Computed values

Q: What does HSE06 give for monoclinic MgZnGeSe₂S₂ (C2)?
A: The calculated band gap is 2.77 eV.

Task: estimate the SG4 result for monoclinic ZrNb₃Pd₄Ga₄ (Cm).
Answer: calculated band gap 0.00 eV

Q: What does HISS give for cubic Li₃Tl (Fm3̄m)?
A: The calculated band gap is 0.00 eV.

Q: What does GW (G0W0 from HSE06) give for orthorhombic CsRbAgSb (Ama2)?
A: The calculated band gap is 2.22 eV.

Q: What does HSE06 give for trigonal Cs₃HF₂ (P3̄m1)?
A: The calculated band gap is 4.21 eV.

Q: What does WC give for cubic LiCu₂Ge (Fm3̄m)?
A: The calculated band gap is 0.00 eV.

Task: estimate the LDA (VWN) result for tetragonal BaCu₂Te₂ (I4/mmm) (remark: doubtful: the gap is so narrow that the bands may be crossed or inverted).
Answer: calculated band gap 0.14 eV

Task: estimate the TPSSh result for ScAgTe2 (P-3m1).
Answer: calculated band gap 0.68 eV